{"compound": "Nb3HfC4", "space_group": "Pm-3m, No. 221", "method": "HSE06", "energy of formation [eV/atom]": -0.77}
{"compound": "Ba4SbSe2Br", "space_group": "I4/mmm", "method": "HSE06", "volume [Å³/atom]": 39.2}
{"compound": "IrNbSi", "space_group": "F-43m, No. 216", "method": "optB88-vdW", "lowest optical phonon at the zone centre (negative if imaginary) [cm⁻¹]": 226.2}
{"compound": "NbZr3Hf2N6", "space_group": "P-62m, No. 189", "method": "SCAN", "energy of formation [eV/atom]": -1.84}
{"compound": "PbCs2Br4", "space_group": "C2/m, No. 12", "system": "-1% isotropic strain within the (010) plane", "method": "r2SCAN", "remark": "without LO-TO splitting", "top optical phonon [cm-1]": 127}
{"compound": "MgGd3O", "space_group": "R-3m", "method": "MACE-MPA-0 (machine-learned potential)", "energy of formation [eV/atom]": -1.21}
{"compound": "Al5GaP3As3", "space_group": "Pmm2, No. 25", "method": "LDA", "remark": "doubtful", "mean electron mass [m_e]": 0.32}
{"compound": "potassium iododichloride", "space_group": "R-3m, No. 166", "method": "HSE06", "calculated smallest direct gap [eV]": 3.692, "hole mass (harmonic mean over directions) [m_e]": 1.436}
{"compound": "Zr4PtAg", "space_group": "P4/mmm", "method": "MACE-MPA-0 (machine-learned potential)", "lowest optical phonon at the zone centre (negative if imaginary) [cm⁻¹]": 69.38}
{"compound": "Nb3Sr2NaO10", "space_group": "P4/mmm, No. 123", "method": "PBEsol", "remark": "doubtful", "hole mass (harmonic mean over directions) [m_e]": 1.979}
{"compound": "Sn5C3", "space_group": "I-42m, No. 121", "method": "PET-OMat-S+D3(BJ) (machine-learned potential)", "shear modulus (Hill average) [GPa]": 49.70, "Young's modulus (Hill average) [GPa]": 125.3, "elastic constant C11 [GPa]": 135.9, "elastic constant C12 [GPa]": 67.26, "elastic constant C13 [GPa]": 62.88, "elastic constant C33 [GPa]": 127.5}
{"compound": "ordered RbSbS0.5TeSe0.5", "space_group": "P1, No. 1", "method": "PBEsol", "bulk modulus [GPa]": 12}
{"compound": "TiZrClF5", "space_group": "I4mm, No. 107", "method": "PBEsol", "remark": "not the ground state; doubtful: the cell and its end members may not have kept one structure", "energy of mixing from ZrTiF6 and ZrTiCl6 in the Fm-3m structure [meV/atom]": 25.50}
{"compound": "RhIr3Mn2Ta2", "space_group": "Fmmm, No. 69", "method": "LDA", "remark": "doubtful: it includes the strain energy of another functional's geometry", "energy of formation [eV/atom]": -0.37}
{"compound": "Mg2Si2P3Bi", "space_group": "C2, No. 5", "method": "HSE06", "remark": "doubtful: it includes the strain energy of another functional's geometry", "energy of formation [eV/atom]": -0.30}
{"compound": "HfSrP2O8", "space_group": "P-3m1, No. 164", "method": "r2SCAN+D3(BJ)", "volume [Å³/atom]": 13.8}
{"compound": "ordered Ba0.5Sr0.5In0.25Ga0.75Al", "space_group": "I4mm, No. 107", "system": "shear strain of +1.5% between the [110] and [001] directions", "method": "MS1", "calculated band gap [eV]": 0.00}
{"compound": "layered hexagonal MoMgN2", "method": "r2SCAN", "remark": "without LO-TO splitting", "top optical phonon [cm-1]": 794}
{"compound": "SiPtO4", "space_group": "Cmmm", "method": "PBEsol", "energy of formation [eV/atom]": -1.59}
{"compound": "ordered Ti2Mo0.5W0.5C2", "space_group": "Pm, No. 6", "system": "biaxially strained by +1.5% in the (001) plane, cell otherwise fixed", "method": "HSE06", "density of states within about 0.2 eV of the Fermi level [states/eV per atom]": 0.218, "energy relative to the unstrained cell [meV/atom]": 9.751, "mean in-plane stress, positive in tension [GPa]": 8.648}
{"compound": "CuAu7", "space_group": "Fm-3m, No. 225", "method": "vdW-DF3-opt1", "volume [Å³/atom]": 16.7}
{"compound": "r-boron nitride", "system": "at 4 GPa", "experimental value": "BN (hexagonal, P63/mmc) at ambient pressure: exciton binding energy 130 meV; BN (zinc blende, F-43m) at ambient pressure: refractive index 2.1 (300 K, infrared)", "method": "HSE06+BSE", "binding energy of the lowest direct exciton [eV]": 0.735, "energy of the lowest bright exciton [eV]": 5.314, "refractive index at 589 nm with excitons": 2.246}
{"compound": "ordered ZnS0.375Se0.125Te0.5", "space_group": "P3m1, No. 156", "method": "r2SCAN", "mean electron mass [m_e]": 0.17}
{"compound": "chalcopyrite CdGeP2", "space_group": "I-42d", "experimental value": "band gap 1.8 eV (0 K)", "method": "HSE06", "calculated band gap [eV]": 1.72}